| Crystal | Space group | System | Theory | Result | experiment |
|---|---|---|---|---|---|
| BaCdB2O5 | C2, No. 5 | - | r²SCAN+D3(BJ) | cell volume per atom 13.6 Å³ per atom | - |
| Pd2P | Fm-3m, No. 225 | with the lattice vectors of Cu2P | DFT (PBEsol) | lowest q = 0 optical phonon frequency ν_opt (minus sign if imaginary) 222.1 cm-1; λ_ep 0.632; conduction-electron mean free path at 300 K 7.110 nm | - |
| scheelite-type YVO4 | - | uniaxial strain ε = +1% along [001] | hybrid DFT (HSE06) | theoretical minimum vertical band gap 4.410 eV | unstrained YVO4 (I41/amd): optical gap = 4.0 eV (approximate absorption edge) |
| TiIrPt2 | P4/mmm, No. 123 | - | DFT (PBEsol) | cell volume per atom 14.5 Å³ per atom | - |
| ZrAu | P4/nmm, No. 129 | - | DFT (PBEsol) | phonon-limited in-plane resistivity ρ_ab at 300 K 12.65 μΩ-cm; phonon-induced electrical resistivity in the c direction at 300 K 16.99 μΩ-cm; λ_ep 0.249; conduction-electron mean free path at 300 K 9.788 nm | - |
| Y3Sc2Al2N7 | I4/mmm, No. 139 | - | r²SCAN+D3(BJ) | cell volume per atom 12.1 Å³ per atom | - |
| Si3C2Ge | I-4m2, No. 119 | (100) in-plane biaxial strain of +3% | rVV10 | electronic density of states near the Fermi level (within about 0.2 eV) 0.153 states/eV per atom | - |
| SrSnV2O8 | P-3m1, No. 164 | - | DD-RSH-CAM | theoretical minimum vertical band gap 6.989 eV | - |